Calculated properties

CrBr2 (space group P42/mnm), (001) surface, 9.4 Å film by HISS -> ionisation energy 6.97 eV